Relaxed structures from a DFT study of interstitial H in amorphous Sn-Zn oxide (Sn:Zn = 1:1)

They can include metastable forms and reference structures, such as a clean host or a free molecule. Learned potentials proposed many of the starting structures, and made any amorphous part.

A periodic cell (HO93Sn31Zn31, charge +1), relaxed in r2SCAN:
156
Lattice="12.4516 0 0 0 12.4516 0 0 0 12.4516" pbc="T T T"
O 4.628 7.082 0.035
O 1.994 3.859 0.189
O 7.16 4.789 0.166
Zn 8.879 7.694 0.309
Sn 3.998 11.917 0.343
Zn 5.512 8.911 0.418
Zn 2.168 9.582 0.459
Zn 11.934 8.403 0.593
O 6.012 11.398 0.61
O 10.196 9.089 0.674
O 3.578 1.388 0.821
O 9.367 3.208 0.799
O 10.221 6.263 0.775
Sn 5.851 5.91 1.198
O 7.063 7.698 1.161
O 11.995 4.419 1.323
O 0.529 6.831 1.411
O 0.764 0.722 1.462
O 7.191 1.563 1.453
Sn 0.67 2.757 1.467
O 4.56 4.31 1.541
Sn 7.658 11.915 1.675
O 9.639 12.123 2.063
O 8.102 9.978 2.27
O 3.539 11.625 2.321
O 2.305 9.069 2.437
O 5.304 9.435 2.359
Sn 10.177 10.146 2.408
O 12.2 10.296 2.353
Zn 8.822 3.921 2.519
Sn 11.396 6.086 2.557
Zn 1.937 7.177 2.655
Zn 3.121 0.991 2.869
O 2.129 2.88 2.96
Zn 0.232 12.062 2.96
O 11.851 2.455 3.137
O 6.96 4.11 3.116
O 5.797 6.647 3.08
Sn 6.914 8.537 3.106
Zn 10.284 1.174 3.172
O 11.16 7.957 3.233
Sn 6.698 2.002 3.419
O 4.71 2.119 3.402
O 9.936 5.063 3.441
O 2.944 5.758 3.384
Sn 3.776 9.991 3.507
O 6.914 12.422 3.517
Sn 3.816 3.927 3.576
Zn 0.345 9.065 3.838
O 8.78 2.233 3.851
O 8.122 7.256 4.126
O 1.566 0.411 4.222
O 12.363 5.461 4.34
O 11.242 12.426 4.285
Zn 11.197 3.892 4.381
O 9.847 9.902 4.411
Zn 0.903 2.219 4.474
Sn 6.836 5.638 4.548
O 4.38 8.428 4.716
O 1.507 7.691 4.818
Zn 9.865 7.926 4.77
O 6.708 9.638 4.918
O 4.89 5.08 4.986
Sn 3.429 6.689 5.117
O 3.311 11.025 5.214
Zn 7.122 11.533 5.25
O 6.649 2.219 5.44
O 0.16 10.236 5.439
O 3.408 2.966 5.553
Sn 10.698 11.199 5.715
O 8.126 4.66 5.767
Sn 8.553 2.712 5.862
O 10.542 2.861 5.893
Sn 1.417 11.842 5.945
Sn 0.305 6.506 6.105
O 0.738 3.026 6.165
O 2.147 5.561 6.234
Zn 4.876 1.919 6.251
O 10.896 7.304 6.283
O 6.63 6.698 6.41
Sn 5.873 8.6 6.41
O 8.776 11.773 6.412
O 5.685 12.332 6.501
O 4.142 7.254 6.93
O 12.109 12.317 6.917
O 2.714 0.611 7.127
Sn 2.433 3.81 7.09
Zn 8.605 5.808 7.181
Sn 4.017 11.468 7.217
Zn 0.123 9.588 7.436
O 10.508 9.9 7.362
Sn 11.703 3.392 7.486
O 2.013 10.498 7.463
O 4.679 9.652 7.608
O 8.277 1.994 7.713
O 12.319 5.265 7.693
Zn 5.303 5.897 7.731
O 1.042 7.834 7.738
Zn 2.906 8.573 7.657
O 7.346 9.28 7.783
Zn 6.734 0.808 7.973
O 9.859 4.467 8.068
Zn 10.399 8.008 8.095
O 4.104 4.44 8.186
Sn 8.8 10.82 8.241
O 5.133 1.842 8.259
O 8.78 7.025 8.541
Zn 11.689 0.463 8.707
O 1.333 3.098 8.669
Zn 2.432 1.367 9.019
O 10.966 2.29 8.979
O 7.288 11.87 9.177
Sn 8.981 3.086 9.267
O 3.653 11.485 9.275
O 10.138 11.952 9.314
O 7.032 4.037 9.417
Zn 10.997 5.59 9.401
O 5.684 6.91 9.439
O 0.229 9.848 9.5
Zn 1.715 11.092 9.461
Sn 5.082 3.284 9.621
Sn 7.499 8.241 9.569
O 11.437 7.428 9.7
O 3.081 8.34 9.714
O 0.889 0.384 9.844
O 9.094 9.576 9.838
Sn 0.924 7.904 9.931
Zn 4.274 9.814 10.164
H 4.409 12.219 10.175
O 3.295 2.467 10.442
Zn 10.931 10.299 10.381
Zn 1.037 3.398 10.62
Sn 3.996 6.641 10.614
O 9.406 4.568 10.676
Zn 7.515 5.443 10.697
O 1.988 6.237 10.682
O 6.205 9.535 10.676
O 8.572 1.875 10.844
O 4.993 0.004 11.007
O 4.518 4.743 11.021
O 12.111 4.859 11.005
Zn 9.731 0.276 11.116
Sn 6.742 11.44 11.058
O 7.934 7.201 11.169
O 5.748 2.547 11.535
O 11.287 11.719 11.745
O 0.919 8.6 11.85
Sn 0.506 0.268 11.921
O 0.031 2.232 11.93
O 2.078 11.505 12.032
O 8.326 11.858 12.123
O 3.973 9.909 12.181
Sn 10.586 4.523 12.29
Zn 1.076 5.652 12.348
Sn 7.556 2.788 12.358
Sn 3.899 3.152 12.364

A periodic cell (HO93Sn31Zn31, charge +1), relaxed in HSE06:
156
Lattice="12.4516 0 0 0 12.4516 0 0 0 12.4516" pbc="T T T"
O 4.635 7.073 0.033
O 2.006 3.84 0.206
O 7.147 4.79 0.171
Zn 8.88 7.688 0.315
Zn 5.496 8.906 0.437
Sn 4.005 11.915 0.353
Zn 2.157 9.597 0.451
Zn 11.932 8.4 0.644
O 6.013 11.407 0.61
O 10.185 9.084 0.722
O 3.612 1.385 0.82
O 9.353 3.234 0.786
O 10.244 6.258 0.775
Sn 5.847 5.913 1.197
O 7.059 7.697 1.168
O 11.991 4.39 1.323
O 0.541 6.802 1.416
O 0.76 0.721 1.457
O 7.197 1.582 1.456
Sn 0.679 2.744 1.468
O 4.559 4.319 1.535
Sn 7.644 11.929 1.676
O 9.617 12.133 2.061
O 8.087 10.002 2.291
O 3.56 11.62 2.326
O 2.303 9.073 2.442
O 5.3 9.425 2.375
Sn 10.16 10.18 2.411
O 12.175 10.298 2.36
Zn 8.81 3.935 2.516
Sn 11.419 6.062 2.556
Zn 1.941 7.179 2.662
Zn 3.142 0.99 2.869
O 2.14 2.876 2.955
Zn 0.225 12.067 2.964
O 11.869 2.44 3.14
O 6.959 4.114 3.132
O 5.804 6.642 3.068
Sn 6.916 8.539 3.102
Zn 10.272 1.177 3.194
O 11.193 7.916 3.232
Sn 6.7 2.015 3.421
O 4.719 2.143 3.405
O 9.951 5.059 3.424
O 2.943 5.751 3.394
Sn 3.769 9.98 3.507
O 6.918 12.443 3.512
Sn 3.817 3.933 3.569
Zn 0.322 9.059 3.846
O 8.771 2.246 3.862
O 8.106 7.256 4.123
O 1.561 0.398 4.234
O 12.363 5.448 4.349
O 11.215 12.4 4.282
Zn 11.198 3.878 4.363
O 9.875 9.883 4.399
Zn 0.931 2.217 4.479
Sn 6.82 5.647 4.545
Zn 9.879 7.902 4.743
O 4.365 8.416 4.708
O 1.508 7.672 4.823
O 6.694 9.629 4.914
O 4.883 5.085 4.966
Sn 3.421 6.683 5.118
O 3.31 11.014 5.205
Zn 7.106 11.532 5.249
O 6.649 2.215 5.437
O 0.163 10.235 5.437
O 3.402 2.981 5.563
Sn 10.701 11.178 5.718
O 8.098 4.67 5.768
Sn 8.534 2.735 5.862
O 10.515 2.882 5.888
Sn 1.419 11.829 5.944
Sn 0.308 6.497 6.101
O 0.728 3.024 6.174
O 2.145 5.562 6.241
Zn 4.879 1.943 6.269
O 10.919 7.308 6.276
O 6.608 6.707 6.396
Sn 5.864 8.597 6.399
O 8.782 11.741 6.411
O 5.68 12.329 6.517
O 4.134 7.253 6.916
O 12.114 12.298 6.905
O 2.714 0.585 7.119
Sn 2.424 3.816 7.091
Zn 8.591 5.802 7.192
Sn 4.015 11.459 7.203
Zn 0.132 9.567 7.423
O 10.51 9.897 7.363
O 2.014 10.492 7.446
Sn 11.68 3.398 7.458
O 4.671 9.648 7.574
O 8.272 2.021 7.707
O 12.314 5.249 7.678
Zn 5.282 5.913 7.742
Zn 2.906 8.561 7.668
O 1.045 7.82 7.75
O 7.325 9.286 7.79
Zn 6.735 0.809 7.986
O 9.852 4.472 8.071
Zn 10.397 7.997 8.093
O 4.103 4.431 8.18
Sn 8.799 10.814 8.236
O 5.147 1.864 8.271
O 8.758 7.045 8.528
Zn 11.69 0.47 8.692
O 1.367 3.095 8.665
O 10.964 2.3 8.946
Zn 2.444 1.367 9.02
O 7.309 11.874 9.19
Sn 8.977 3.1 9.265
O 3.661 11.48 9.255
O 10.137 11.95 9.299
O 7.034 4.04 9.433
Zn 11.032 5.573 9.41
Zn 1.715 11.101 9.414
O 5.665 6.921 9.45
O 0.241 9.841 9.492
Sn 5.079 3.3 9.627
Sn 7.498 8.253 9.565
O 11.457 7.416 9.687
O 3.08 8.342 9.728
O 0.895 0.38 9.845
O 9.091 9.58 9.824
Sn 0.924 7.915 9.944
Zn 4.272 9.822 10.172
H 4.42 12.211 10.18
Zn 10.946 10.318 10.351
O 3.316 2.467 10.454
Zn 1.044 3.379 10.616
Sn 3.994 6.646 10.623
O 9.425 4.57 10.675
Zn 7.537 5.451 10.707
O 1.993 6.267 10.702
O 6.211 9.546 10.668
O 8.579 1.904 10.843
O 4.497 4.747 11.015
O 12.117 4.837 11.018
O 4.995 12.431 11.009
Zn 9.718 0.272 11.102
Sn 6.743 11.434 11.057
O 7.934 7.22 11.16
O 5.752 2.567 11.536
O 11.296 11.734 11.725
Sn 0.514 0.263 11.919
O 0.062 2.216 11.932
O 0.889 8.615 11.857
O 2.089 11.526 12.058
O 8.305 11.884 12.123
O 3.973 9.918 12.19
Sn 10.589 4.528 12.294
Sn 7.553 2.795 12.355
Sn 3.906 3.149 12.365
Zn 1.087 5.629 12.35

A periodic cell (HO93Sn31Zn31, net moment 1 μB), relaxed in r2SCAN:
156
Lattice="12.4516 0 0 0 12.4516 0 0 0 12.4516" pbc="T T T"
Sn 3.928 3.179 0.049
O 7.091 4.87 0.285
Zn 8.836 7.708 0.334
O 2.075 3.923 0.414
Sn 4.079 11.897 0.421
Zn 5.652 9.118 0.469
Zn 2.091 9.694 0.543
O 4.064 6.888 0.638
Zn 11.928 8.264 0.584
O 10.215 9.058 0.65
O 6.08 11.243 0.658
O 3.675 1.383 0.921
O 10.184 6.3 0.877
O 9.379 3.17 0.969
O 6.933 7.712 1.097
O 11.993 4.416 1.296
Sn 5.756 5.912 1.328
O 0.626 6.784 1.333
O 7.175 1.557 1.443
O 0.727 0.734 1.511
Sn 0.71 2.775 1.502
O 4.648 4.193 1.721
Sn 7.713 11.891 1.672
Zn 2.49 6.997 1.954
O 9.688 12.109 2.075
O 8.16 9.927 2.247
O 12.272 10.306 2.325
O 5.356 9.43 2.422
Sn 10.255 10.117 2.371
O 3.549 11.573 2.351
O 2.323 8.953 2.453
Sn 11.554 6.079 2.593
Zn 8.887 3.949 2.67
Zn 3.127 0.964 2.886
O 2.152 2.85 3.022
Zn 0.234 12.045 2.988
Zn 10.327 1.208 3.137
Sn 6.968 8.531 3.139
O 11.862 2.52 3.167
O 7.01 4.091 3.21
O 5.872 6.661 3.168
O 11.271 7.973 3.19
Sn 6.739 1.983 3.431
O 2.951 5.758 3.379
O 10.048 5.107 3.502
Sn 3.789 9.905 3.504
O 6.963 12.398 3.509
O 4.725 2.027 3.611
Sn 3.802 3.908 3.678
Zn 0.535 8.976 3.75
O 8.818 2.215 3.898
O 8.197 7.243 4.115
O 1.6 0.412 4.173
O 11.291 0.07 4.315
O 0.01 5.485 4.374
O 9.89 9.936 4.37
Zn 0.887 2.193 4.503
Zn 11.262 3.934 4.502
Sn 6.881 5.626 4.611
Zn 9.936 7.946 4.708
O 4.465 8.383 4.726
O 6.782 9.633 4.932
O 4.906 5.098 5.04
O 1.592 7.794 5.024
Sn 3.375 6.717 5.107
O 3.347 10.926 5.159
Zn 7.205 11.528 5.245
O 0.201 10.266 5.355
O 6.658 2.137 5.474
O 3.387 2.999 5.565
Sn 10.754 11.224 5.679
Zn 4.681 1.577 5.85
Sn 8.549 2.669 5.906
O 8.12 4.626 5.871
Sn 1.482 11.841 5.881
O 10.516 2.962 6.018
Sn 0.363 6.559 6.127
O 0.697 3.05 6.165
O 11.037 7.5 6.207
O 2.159 5.534 6.285
O 6.673 6.693 6.409
Sn 5.926 8.585 6.405
O 8.839 11.879 6.37
O 5.711 12.304 6.486
O 2.95 0.572 6.785
O 4.145 7.234 6.933
O 12.204 12.315 6.923
Sn 2.424 3.753 7.123
Sn 4.041 11.369 7.149
Zn 0.153 9.605 7.346
O 10.517 9.984 7.337
Zn 8.521 5.708 7.37
O 2.04 10.511 7.402
Sn 11.741 3.443 7.594
O 12.145 5.382 7.635
Zn 5.274 5.786 7.558
O 4.721 9.59 7.63
Zn 2.901 8.525 7.686
O 7.42 9.376 7.732
O 8.222 2.049 7.781
O 1.034 7.871 7.805
Zn 6.657 0.887 7.939
Zn 10.452 8.069 7.991
O 4.085 4.427 8.206
Sn 8.828 10.923 8.207
O 9.836 4.529 8.354
O 8.858 7.125 8.485
O 5.123 1.82 8.598
O 1.184 3.317 8.636
Zn 11.743 0.482 8.702
O 10.941 2.272 9.011
H 5.171 7.814 8.994
O 5.873 7.156 9.109
O 7.284 11.929 9.132
O 3.626 11.491 9.195
O 6.955 4.262 9.342
Zn 1.657 11.321 9.263
O 10.165 12.014 9.306
Sn 8.986 3.028 9.362
Zn 11.114 5.748 9.38
O 0.22 10.013 9.415
Sn 7.618 8.342 9.531
Sn 5.1 3.486 9.703
O 11.4 7.616 9.709
O 3.006 8.481 9.742
Zn 3.932 0.826 9.809
O 0.875 0.513 9.948
O 9.097 9.709 9.854
Sn 0.881 8.106 9.958
Zn 4.204 9.954 10.29
Zn 1.278 2.603 10.375
Zn 10.953 10.32 10.371
O 3.298 2.5 10.597
O 6.211 9.576 10.647
Zn 7.426 5.495 10.795
O 1.768 6.384 10.777
O 8.461 1.741 10.854
O 8.99 4.247 11.039
O 11.804 4.912 11.008
Sn 3.716 6.765 11.022
Sn 6.776 11.479 11.019
Zn 9.733 0.247 11.127
O 7.971 7.239 11.127
O 4.456 4.862 11.154
O 5.042 12.435 11.158
O 5.777 2.693 11.571
O 0.82 8.851 11.848
O 11.269 11.699 11.792
Sn 0.501 0.214 11.995
O 0.18 2.225 11.95
O 2.148 11.56 12.125
O 8.355 11.788 12.135
Zn 0.892 5.406 12.216
O 3.969 9.848 12.273
Sn 7.625 2.868 12.38
Sn 10.456 4.562 12.389

A periodic cell (HO93Sn31Zn31, net moment 1 μB), relaxed in HSE06:
156
Lattice="12.4516 0 0 0 12.4516 0 0 0 12.4516" pbc="T T T"
Sn 3.93 3.175 0.054
O 7.068 4.874 0.287
Zn 8.841 7.698 0.335
O 2.083 3.907 0.426
Sn 4.083 11.897 0.425
Zn 5.651 9.131 0.485
Zn 2.098 9.702 0.525
O 4.068 6.877 0.635
Zn 11.939 8.298 0.653
O 10.2 9.054 0.703
O 6.077 11.252 0.666
O 3.701 1.379 0.919
O 10.189 6.286 0.885
O 9.359 3.194 0.961
O 6.928 7.713 1.107
O 11.987 4.389 1.298
Sn 5.749 5.918 1.332
O 0.628 6.759 1.339
O 0.711 0.734 1.502
O 7.182 1.58 1.452
Sn 0.717 2.764 1.5
O 4.642 4.202 1.719
Sn 7.694 11.91 1.674
Zn 2.488 6.992 1.968
O 9.662 12.122 2.072
O 8.139 9.955 2.272
O 12.239 10.299 2.326
O 3.563 11.565 2.349
O 5.352 9.422 2.438
Sn 10.228 10.154 2.377
O 2.323 8.956 2.454
Sn 11.572 6.054 2.593
Zn 8.876 3.966 2.671
Zn 3.145 0.959 2.885
O 2.167 2.842 3.012
Zn 0.23 12.041 2.981
Sn 6.967 8.533 3.139
Zn 10.317 1.212 3.162
O 11.88 2.507 3.17
O 7.008 4.096 3.229
O 5.876 6.659 3.161
O 11.302 7.932 3.19
Sn 6.745 1.997 3.438
O 2.952 5.752 3.393
O 10.065 5.101 3.493
Sn 3.783 9.894 3.502
O 6.97 12.422 3.508
O 4.737 2.047 3.616
Sn 3.804 3.91 3.673
Zn 0.52 8.964 3.758
O 8.815 2.232 3.914
O 8.181 7.244 4.111
O 1.596 0.395 4.174
O 11.267 0.031 4.303
O 0.013 5.476 4.379
O 9.911 9.915 4.362
Zn 0.915 2.19 4.497
Zn 11.269 3.923 4.494
Sn 6.862 5.637 4.611
Zn 9.951 7.918 4.682
O 4.449 8.373 4.722
O 6.766 9.622 4.932
O 4.898 5.1 5.022
O 1.59 7.776 5.032
Sn 3.369 6.713 5.111
O 3.343 10.912 5.148
Zn 7.194 11.524 5.243
O 0.207 10.264 5.352
O 6.669 2.138 5.475
O 3.382 3.01 5.567
Sn 10.759 11.2 5.679
Zn 4.684 1.588 5.853
Sn 8.539 2.705 5.908
O 8.1 4.645 5.87
Sn 1.482 11.829 5.873
O 10.5 2.988 6.024
Sn 0.362 6.55 6.123
O 0.695 3.046 6.161
O 11.041 7.48 6.203
O 2.156 5.535 6.291
O 6.648 6.704 6.391
Sn 5.917 8.582 6.401
O 8.847 11.84 6.369
O 5.704 12.307 6.495
O 2.948 0.553 6.762
O 4.134 7.233 6.925
O 12.207 12.302 6.905
Sn 2.419 3.763 7.116
Sn 4.037 11.365 7.131
Zn 0.166 9.601 7.347
O 10.529 9.981 7.337
Zn 8.539 5.713 7.37
O 2.04 10.517 7.39
Sn 11.745 3.44 7.578
O 12.147 5.365 7.623
Zn 5.257 5.801 7.576
O 4.711 9.591 7.598
Zn 2.896 8.515 7.696
O 7.403 9.387 7.738
O 8.223 2.082 7.777
O 1.03 7.865 7.813
Zn 6.672 0.889 7.947
Zn 10.459 8.06 7.989
O 4.086 4.407 8.202
Sn 8.828 10.912 8.201
O 9.835 4.541 8.367
O 8.843 7.15 8.463
O 5.145 1.829 8.616
O 1.19 3.31 8.617
Zn 11.733 0.485 8.683
O 10.934 2.281 8.98
H 5.174 7.816 9.024
O 5.887 7.171 9.093
O 7.307 11.932 9.144
Zn 1.665 11.327 9.245
O 3.637 11.49 9.174
O 10.16 12.009 9.292
Sn 8.986 3.049 9.363
O 6.944 4.259 9.364
Zn 11.155 5.729 9.39
O 0.236 10.007 9.42
Sn 7.621 8.35 9.522
Sn 5.097 3.487 9.712
O 11.421 7.601 9.697
Zn 3.968 0.819 9.807
O 2.995 8.482 9.752
O 9.098 9.71 9.84
O 0.866 0.502 9.943
Sn 0.881 8.112 9.97
Zn 4.204 9.955 10.288
Zn 10.965 10.343 10.347
Zn 1.305 2.576 10.351
O 3.315 2.489 10.607
O 6.218 9.585 10.637
Zn 7.429 5.506 10.805
O 1.763 6.398 10.79
O 8.472 1.776 10.854
O 8.994 4.262 11.041
O 11.8 4.894 11.027
Sn 3.704 6.751 11.031
Sn 6.775 11.471 11.014
Zn 9.717 0.248 11.112
O 4.43 4.849 11.148
O 7.968 7.259 11.118
O 5.046 12.409 11.162
O 5.776 2.705 11.582
O 11.274 11.72 11.774
O 0.22 2.215 11.946
O 0.807 8.845 11.861
Sn 0.503 0.217 11.989
O 2.151 11.582 12.136
O 8.328 11.819 12.134
Zn 0.89 5.391 12.22
O 3.973 9.863 12.273
Sn 7.62 2.88 12.378
Sn 10.451 4.567 12.397

A periodic cell (HO93Sn31Zn31, charge -1), relaxed in r2SCAN:
156
Lattice="12.4516 0 0 0 12.4516 0 0 0 12.4516" pbc="T T T"
Sn 3.919 3.168 0.068
O 7.075 4.886 0.27
O 2.063 3.919 0.428
Zn 8.821 7.707 0.359
Sn 4.065 11.878 0.419
Zn 5.625 9.096 0.489
Zn 2.079 9.666 0.516
O 4.053 6.843 0.712
Zn 11.893 8.26 0.661
O 10.175 9.072 0.683
O 6.065 11.221 0.663
O 3.664 1.369 0.934
O 10.201 6.314 0.885
O 9.371 3.195 0.963
O 6.92 7.71 1.11
O 11.983 4.406 1.305
O 0.636 6.772 1.343
Sn 5.745 5.895 1.355
O 0.719 0.733 1.508
O 7.172 1.574 1.456
Sn 0.705 2.772 1.499
Sn 7.68 11.907 1.671
O 4.653 4.164 1.755
Zn 2.493 6.987 1.976
O 9.656 12.138 2.065
O 8.13 9.955 2.273
O 12.243 10.313 2.331
O 5.339 9.432 2.44
Sn 10.225 10.161 2.375
O 3.538 11.567 2.354
O 2.306 8.955 2.452
Sn 11.578 6.06 2.607
Zn 8.892 3.959 2.67
Zn 3.124 0.958 2.889
O 2.149 2.851 3.024
Zn 0.233 12.046 2.987
Zn 10.316 1.225 3.129
O 11.86 2.521 3.171
O 7.013 4.105 3.2
O 5.858 6.667 3.187
O 11.295 7.956 3.187
Sn 6.951 8.541 3.16
Sn 6.733 1.994 3.44
O 2.945 5.75 3.412
O 10.056 5.106 3.511
Sn 3.765 9.9 3.517
O 6.949 12.409 3.518
O 4.718 2.018 3.634
Sn 3.798 3.91 3.697
Zn 0.527 8.984 3.752
O 8.812 2.227 3.904
O 8.208 7.241 4.075
O 1.584 0.425 4.171
O 11.263 0.058 4.283
O 0.022 5.464 4.39
O 9.888 9.931 4.367
Zn 0.894 2.217 4.503
Zn 11.259 3.931 4.517
Sn 6.886 5.634 4.607
Zn 9.937 7.94 4.681
O 4.445 8.389 4.744
O 1.58 7.786 5.006
O 6.769 9.618 4.962
O 4.917 5.097 5.061
Sn 3.369 6.726 5.128
O 3.335 10.948 5.153
Zn 7.183 11.518 5.252
O 0.193 10.287 5.352
O 6.653 2.169 5.48
O 3.381 3.018 5.572
Sn 10.745 11.235 5.673
Zn 4.666 1.575 5.839
Sn 8.549 2.676 5.914
O 8.144 4.64 5.859
Sn 1.467 11.877 5.891
O 10.519 2.951 6.022
Sn 0.358 6.57 6.141
O 0.707 3.037 6.182
O 10.992 7.441 6.19
O 2.157 5.54 6.307
O 6.689 6.706 6.373
O 8.831 11.898 6.356
Sn 5.922 8.579 6.465
O 5.708 12.316 6.484
O 2.961 0.605 6.76
O 12.172 12.364 6.896
O 4.14 7.236 6.959
Sn 2.43 3.761 7.143
Sn 4.026 11.385 7.148
Zn 8.606 5.761 7.31
O 10.502 10 7.32
Zn 0.169 9.644 7.353
O 2.014 10.572 7.394
Zn 5.284 5.774 7.53
Sn 11.744 3.427 7.603
O 12.153 5.364 7.639
O 4.708 9.612 7.63
Zn 2.889 8.516 7.736
O 7.445 9.403 7.733
O 8.221 2.051 7.784
O 0.981 7.878 7.762
Zn 6.643 0.901 7.943
Zn 10.517 8.097 7.976
O 4.101 4.425 8.222
Sn 8.829 10.954 8.203
O 9.836 4.53 8.342
O 8.929 7.15 8.459
O 5.121 1.831 8.617
Zn 11.769 0.458 8.717
O 1.192 3.312 8.651
O 6.118 7.079 8.946
O 10.942 2.27 9.022
O 7.281 11.947 9.136
O 3.674 11.511 9.181
O 10.149 12.054 9.303
Sn 8.973 3.048 9.365
O 6.969 4.197 9.401
Zn 11.128 5.744 9.375
O 0.116 10.052 9.393
Zn 1.719 11.189 9.358
H 5.367 7.322 9.524
Sn 7.682 8.347 9.511
Sn 5.09 3.478 9.745
O 11.392 7.608 9.714
O 2.704 8.892 9.657
Zn 3.93 0.819 9.815
O 9.094 9.754 9.871
O 0.892 0.46 9.953
Sn 0.837 8.173 10
Zn 4.241 9.884 10.251
Zn 1.286 2.563 10.373
Zn 10.923 10.352 10.41
O 3.284 2.463 10.617
O 6.221 9.558 10.622
Zn 7.439 5.522 10.768
O 1.805 6.515 10.844
O 8.469 1.774 10.868
O 9.017 4.288 11.031
O 11.835 4.927 11.012
Sn 6.76 11.462 11.011
Zn 9.713 0.276 11.127
Sn 3.802 6.785 11.059
O 8.011 7.256 11.126
O 4.4 4.792 11.218
O 5.041 12.433 11.176
O 5.774 2.654 11.601
O 11.234 11.732 11.817
O 0.176 2.216 11.945
O 0.692 8.945 11.882
Sn 0.492 0.204 11.992
O 2.14 11.551 12.123
O 8.327 11.814 12.133
Zn 0.933 5.428 12.194
O 3.962 9.831 12.271
Sn 7.615 2.887 12.384
Sn 10.471 4.583 12.384

A periodic cell (HO93Sn31Zn31, charge -1), relaxed in HSE06:
156
Lattice="12.4516 0 0 0 12.4516 0 0 0 12.4516" pbc="T T T"
Sn 3.922 3.165 0.072
O 7.056 4.886 0.278
O 2.071 3.904 0.438
Zn 8.833 7.696 0.361
Sn 4.072 11.88 0.421
Zn 5.626 9.106 0.501
Zn 2.094 9.679 0.502
O 4.057 6.83 0.714
O 10.163 9.068 0.742
O 6.062 11.232 0.67
Zn 11.924 8.331 0.76
O 3.692 1.366 0.931
O 10.193 6.29 0.904
O 9.353 3.215 0.957
O 6.919 7.711 1.122
O 11.979 4.381 1.308
Sn 5.74 5.899 1.362
O 0.636 6.754 1.351
O 0.704 0.732 1.498
O 7.177 1.596 1.465
Sn 0.713 2.761 1.496
Sn 7.661 11.927 1.67
O 4.649 4.171 1.755
Zn 2.492 6.98 1.99
O 9.63 12.152 2.059
O 8.108 9.985 2.298
O 12.21 10.299 2.325
O 3.552 11.558 2.348
Sn 10.194 10.2 2.386
O 2.307 8.958 2.454
O 5.335 9.422 2.451
Sn 11.593 6.036 2.605
Zn 8.881 3.98 2.669
Zn 3.142 0.953 2.886
O 2.165 2.841 3.014
Zn 0.227 12.037 2.975
Zn 10.308 1.232 3.152
O 11.879 2.507 3.174
O 7.011 4.112 3.224
O 5.863 6.666 3.18
O 11.326 7.917 3.187
Sn 6.951 8.542 3.155
Sn 6.741 2.01 3.447
O 2.944 5.74 3.425
O 10.073 5.1 3.506
Sn 3.762 9.89 3.512
O 6.955 12.434 3.516
O 4.73 2.036 3.64
Sn 3.8 3.91 3.693
Zn 0.516 8.971 3.765
O 8.81 2.245 3.918
O 8.188 7.244 4.08
O 1.579 0.406 4.168
O 11.235 0.011 4.262
O 0.026 5.459 4.394
O 9.906 9.909 4.362
Zn 0.923 2.211 4.497
Zn 11.27 3.921 4.509
Sn 6.865 5.647 4.614
Zn 9.951 7.912 4.658
O 4.43 8.378 4.736
O 4.908 5.099 5.042
O 1.581 7.767 5.012
O 6.751 9.613 4.954
Sn 3.364 6.72 5.131
O 3.329 10.931 5.141
Zn 7.173 11.519 5.247
O 0.196 10.284 5.346
O 6.665 2.17 5.48
O 3.376 3.03 5.573
Sn 10.749 11.211 5.672
Zn 4.667 1.584 5.837
Sn 8.54 2.714 5.916
O 8.122 4.661 5.863
Sn 1.466 11.862 5.879
O 10.503 2.977 6.028
Sn 0.358 6.564 6.14
O 0.704 3.036 6.175
O 10.993 7.417 6.187
O 2.155 5.542 6.313
O 6.658 6.719 6.365
Sn 5.91 8.582 6.449
O 8.838 11.86 6.356
O 5.7 12.32 6.489
O 2.959 0.587 6.73
O 4.126 7.239 6.95
O 12.173 12.349 6.874
Sn 2.424 3.771 7.135
Sn 4.021 11.383 7.13
Zn 8.624 5.763 7.316
O 10.512 9.993 7.319
Zn 0.178 9.641 7.355
O 2.012 10.579 7.382
Sn 11.748 3.422 7.587
O 12.159 5.345 7.629
Zn 5.262 5.798 7.561
O 4.696 9.614 7.591
Zn 2.875 8.511 7.735
O 7.424 9.41 7.737
O 8.224 2.085 7.779
O 0.971 7.872 7.757
Zn 6.659 0.903 7.946
Zn 10.523 8.083 7.975
O 4.099 4.408 8.222
Sn 8.828 10.939 8.196
O 9.838 4.541 8.356
O 8.912 7.175 8.442
O 5.144 1.841 8.631
O 1.199 3.298 8.629
Zn 11.76 0.459 8.698
O 10.935 2.277 8.991
O 6.112 7.087 8.965
O 7.302 11.949 9.143
O 3.684 11.512 9.157
Zn 1.726 11.189 9.341
O 10.143 12.046 9.288
Sn 8.97 3.07 9.365
O 6.962 4.197 9.424
Zn 11.176 5.723 9.387
O 0.124 10.043 9.399
H 5.372 7.336 9.544
Sn 7.679 8.353 9.503
O 11.417 7.591 9.703
O 2.691 8.899 9.654
Zn 3.965 0.813 9.811
Sn 5.088 3.479 9.753
O 0.885 0.447 9.947
O 9.092 9.752 9.857
Sn 0.838 8.18 10.02
Zn 4.236 9.886 10.248
Zn 1.313 2.536 10.35
Zn 10.927 10.373 10.387
O 3.303 2.452 10.625
O 6.225 9.568 10.611
Zn 7.445 5.532 10.784
O 8.48 1.807 10.867
O 1.806 6.527 10.856
O 9.023 4.3 11.035
O 11.833 4.909 11.036
Sn 6.761 11.455 11.003
Zn 9.697 0.278 11.11
Sn 3.798 6.768 11.069
O 8.008 7.277 11.12
O 4.382 4.778 11.216
O 5.047 12.408 11.176
O 5.776 2.665 11.609
O 11.239 11.752 11.799
O 0.214 2.205 11.94
O 0.692 8.939 11.9
Sn 0.495 0.207 11.984
O 2.145 11.574 12.134
O 8.3 11.842 12.13
Zn 0.931 5.423 12.202
O 3.968 9.847 12.268
Sn 7.611 2.896 12.382
Sn 10.466 4.585 12.394
